| Crystal | Symmetry | System | Functional | Result |
|---|---|---|---|---|
| RbPbBr3 | Cmcm | Se on Br's site | the study of a defect (r2SCAN+rVV10, against HSE06's band edges, with one trapped carrier's self-interaction removed) | defect's classical barrier to capture 0.42 eV; defect's formation energy in mid-gap, under the growth that favours it 0.44 eV; peak energy of the acceptor's emission 1.22 eV |
| AlBC38N2Si38 | #6 | substitutional scandium impurity at the silicon site (Sc(Si)) | the study of a defect (r2SCAN, against HSE06's band edges, with one trapped carrier's self-interaction removed) | defect's classical barrier to capture 4.35 eV; peak energy of the acceptor's emission 1.93 eV; defect's formation energy in mid-gap, under the growth that favours it 2.67 eV |